Formula  Symmetry  Case  Method  Remark  Result
TcHgRb₂Cl₆  C2/m, #12  -  r2SCAN+rVV10  -  absolute value of eQV_zz/h at the technetium nucleus 1.43 MHz; highest ν_NQR(Tc) 0.221 MHz
Al₄Ga₂Zn₅  C2/m, #12  -  DFT (r2SCAN)  -  ε2 at 3 eV excluding the intraband (Drude) term 11; ε2 at 5 eV excluding the intraband (Drude) term 2.1
K₂RbCsOI₂  I4mm, #107  -  hybrid DFT (HSE06)  -  calculated Eg^dir 2.57 eV; calculated energy gap including spin-orbit interaction 2.56 eV; calculated smallest same-k valence-to-conduction gap with SOC 2.56 eV
Zn₂AgHf  Cmcm, #63  -  DFT (r2SCAN)  -  ε2 at 3 eV excluding the intraband (Drude) term 11; ε2 at 5 eV excluding the intraband (Drude) term 10
BeCdS₂  Pmc2₁, #26  -  DFT (r2SCAN)  -  electron effective mass me* along the b direction 0.26 m₀; me* along c 0.26 m₀; electron effective mass along [100] 0.30 m₀
ThU4O10  C2  -  r2SCAN+U  -  me* along c 8.9 m₀; electron effective mass me* along the b direction 23 m₀
Au₆RuHf₂  C2/m, #12  -  DFT (r2SCAN)  -  5d-projected local density of states at the Fermi level per eV per hafnium atom 0.60; 4d-projected local density of states at the Fermi level per eV per ruthenium atom 0.53; 5d-projected local density of states at the Fermi level per eV per gold atom 0.080
C₁₅H₂₃AlSi  P1̄, #2  -  r2SCAN+rVV10 shifted to the HSE06 gap  -  refractive index n at 38° from [100] (λ = 589 nm) 1.66; refractive index n at 14° from [010] (λ = 589 nm) 1.79; principal refractive index at 589 nm (axis inclined 22° to c) 1.94
SrCaSn2O6  Pmc21  -  r2SCAN shifted to the HSE06 gap  -  photon energy hν at the 1 per micron onset of direct absorption 4.22 eV; calculated absorption onset energy minus bandgap 0.40 eV; photon energy hν at the 10 per micron onset of direct absorption 4.65 eV; direct contribution to the absorption coefficient at 589 nm 0.00 per μm; ideal solar cell efficiency for a 0.5 μm thick absorber with direct absorption only 0.0 %
Mn₂Mg₃O₈  Cmce, #64  -  hybrid DFT (HSE06)  -  calculated Eg^dir 2.75 eV
GdLaH₂I₄  P6̄m2, #187  -  r2SCAN+rVV10  -  average net Bader charge per La atom 1.80 e; average net Bader charge per Gd atom 1.84 e; average net Bader charge per H atom -0.62 e; average net Bader charge per I atom -0.60 e
Zn₄ScY₃  R3̄m, #166  -  DFT (r2SCAN)  -  ε2 at 0.5 eV excluding the intraband (Drude) term 15; ε2 at 0.75 eV excluding the intraband (Drude) term 7.9; ε2 at 1 eV excluding the intraband (Drude) term 12; ε2 at 1.25 eV excluding the intraband (Drude) term 17; ε2 at 1.5 eV excluding the intraband (Drude) term 19; ε2 at 2 eV excluding the intraband (Drude) term 17
GdLiRb₂Cl₆  Fm3̄m, #225  -  r2SCAN+rVV10 shifted to the HSE06 gap  -  refractive index extrapolated to infinite wavelength 1.65; ε_inf 2.73; real refractive index (589 nm) 1.67; Abbe number (νd) 53; photon energy hν at the 1 per micron onset of direct absorption 6.23 eV; calculated absorption onset energy minus bandgap 0.08 eV
PbAgCs₂F₆  Fm3̄m, #225  -  DFT (r2SCAN)  -  absorption cross section per unit volume of a small sphere in water from 400 to 700 nm 0.85 μm²/μm³; absorption cross section per unit volume of a small sphere in water from 700 to 1350 nm 31 μm²/μm³
PdBa₆Sb₂N  P2₁/c, #14  -  r2SCAN+rVV10  -  calculated energy gap including spin-orbit interaction 0.00 eV
Zn₂Gd₂SbAsO₂  P4mm, #99  antimony-121 Mössbauer spectra  DFT (r2SCAN)  -  isomer shift (IS) at the Sb site relative to InSb 0.83 mm/s; Sb quadrupole interaction eQV_zz -3.96 mm/s; Vzz at the Sb nucleus 9.03 ×10²¹ V/m²; quadrupole asymmetry parameter for antimony 0.00
Cu₂Sr₂SeSF₂  P4mm, #99  -  r2SCAN with spin–orbit coupling  -  spin splitting of the valence band 0.00 meV; spin splitting ΔCB 0.00 meV; spin-splitting parameter α of the conduction band 0.06 eV Å
Au₂PtFe  P4mm, #99  -  DFT (r2SCAN)  -  calculated bandgap 0.00 eV
Ti3TaC4  Cmmm  -  DFT (r2SCAN)  -  average net Bader charge per Ti atom 1.79 e; average net Bader charge per Ta atom 2.07 e; average net Bader charge per C atom -1.86 e
RhCa₃Sr  Pm, #6  -  DFT (r2SCAN)  -  logarithmic volume derivative of the magnetic moment 3.21; incompressibility K 21.0 GPa
PtTe2Se2  C2/m  -  r2SCAN+rVV10  -  absorption cross section per unit volume of a small sphere in water from 400 to 700 nm 17 μm²/μm³; absorption cross section per unit volume of a small sphere in water from 700 to 1350 nm 4.4 μm²/μm³
Co₂RbCs₃Br₈  P3̄m1, #164  -  r2SCAN+U+rVV10  -  in-plane (ab) electron effective mass 29 m₀
Ag2Au2Bi  C2/m  -  DFT (r2SCAN)  -  NN Au–Au separation 2.89 Å; NN Ag–Ag separation 2.93 Å; Au–Bi nearest-neighbor distance 3.04 Å
TcPrBaN₄  P2₁/m, #11  -  r2SCAN shifted to the HSE06 gap  4f levels left out  calculated absorption onset energy minus bandgap 0.28 eV; photon energy hν at the 10 per micron onset of direct absorption 3.42 eV; direct contribution to the absorption coefficient at 589 nm 0.00 per μm; ideal solar cell efficiency for a 0.5 μm thick absorber with direct absorption only 4.9 %
Y2Zn17  R-3m  -  DFT (r2SCAN)  -  bulk modulus K 95 GPa
Ta₂LaN₄  Cmcm, #63  -  DFT (r2SCAN)  -  width of the energy range where the principal components of Re ε differ in sign 0.67 eV; average interband contribution to Im(ε) in the 800–2500 nm range 3.9
gold monosulfide  C2/c, #15  -  DFT (r2SCAN)  -  average volume per atom 20.3 Å^3/atom
LiCs₂Cl₃  C2/c, #15  -  r2SCAN+rVV10  -  Li–Cl nearest-neighbor distance 2.35 Å; Cs–Cl nearest-neighbor distance 3.41 Å
In₃AgSc₂  Pmm2, #25  -  DFT (r2SCAN)  -  average interband contribution to Im(ε) in the 800–2500 nm range 31
In₂MgF₄  I4/mmm, #139  -  DFT (r2SCAN)  -  energy spacing of the two uppermost valence bands 0.15 eV
Y₅SrSe₆  C2/m, #12  -  r2SCAN+rVV10  -  ħω_p (intraband, unscreened) 4.60 eV; minimum unscreened plasma energy over polarizations 4.10 eV; ħω of the lowest plasmon 2.49 eV; energy width of the transparent range above the plasmon 0.00 eV; −ε′/ε″ (633 nm) 2.3; solar absorptivity of the opaque material 34 %
SnAsO₄F  Pnma, #62  -  DFT (r2SCAN)  -  44 component of the elastic stiffness tensor in Voigt notation 12.5 GPa; 55 component of the elastic stiffness tensor in Voigt notation 39.1 GPa; 66 component of the elastic stiffness tensor in Voigt notation 27.5 GPa